DFT-HSE06 gives SrGeB2O6 (R-3) a computed min. direct gap of 6.81 eV. Boltzmann equation in r2SCAN predicts that MgZn3O4 (P-43m) (temperature: 300, grain: 20) has a κl,avg (300 K, phonon BTE, r2SCAN) of 34.48 W/(m·K), a minimum principal component of κph(300 K) from the BTE at the r²SCAN level of 34.48 W/(m·K), a κph anisotropy ratio (max/min, 300 K, r2SCAN-BTE) of 1.00, an average phonon linewidth-to-frequency ratio at 300 K from the Boltzmann transport equation with r2SCAN of 1.03 %, a coherence fraction κC/(κP + κC) at 300 K from r2SCAN BTE calculations of 1.30 % and an average lattice thermal conductivity at 300 K for a grain size of 20 nm (r2SCAN) of 7 W/(m·K). r2SCAN+rVV10 predicts that SnIn(111) (P4/mmm) (remark: perhaps lowered by a distortion) has a surface formation energy of 0.51 J/m^2. DFT-r2SCAN gives Zn4Cu9Ba (I4/mcm) a density ρ of 7.87 g/cm3, a ΔE vs. competing phases of 2 meV/atom, a cohesive energy of the solid of 3.17 eV per atom and a D(EF) of 0.35 per eV per atom. DFT-r2SCAN gives Al3BO6 (Pnma) an atomic volume of 8.3 Å³ per atom. DFT-r2SCAN predicts that SnGa2MgN4 (I-42m) has a density ρ of 5.59 g/cm3, a ΔE vs. competing phases of 44 meV/atom and a cohesive energy of the solid of 4.26 eV per atom. DFT-r2SCAN gives Zr4CaP5 (R-3m) an atomic volume of 19.5 Å³ per atom. r2SCAN+rVV10 predicts that NaFeAlH6 (P312) has a net spin moment of 0.00 μB/atom. DFT-r2SCAN predicts that Tc3N (P-3m1) has an atomic volume of 11.9 Å³ per atom. r2SCAN with the coupling to phonons predicts that CdMg2B2 (R-3m) (spin-orbit: if heavy) has a linear specific heat coefficient γel (r2SCAN, incl. any SOC correction) of 3.07 mJ/(mol K²). r2SCANh gives AuAgK2S2 (P21/c) a static relative permittivity of 6.2. DFT-r2SCAN gives YB4(201) (P4/mbm) a workfunction of 3.63 eV. Experiment gives YB4 (phase not stated) a work function of 3.45 eV (1890 K, effective work function, approximate, thermionic emission).